1. Cu (Fm-3m), Ru-Cl pair (Ru on Cu's site and Cl on Cu's site), 108-site supercell, 4.49 Å apart, on lattice sites 4.37 Å apart, sharing 2 host neighbours: PBEsol on rescaled r2SCAN geometries (remark: the same calculation in r2SCAN missed its lab check on indium's pairs in Cu and Ag; the interaction reaches far, so further shells and periodic images may matter) binding energy (positive if they attract) 0.076 eV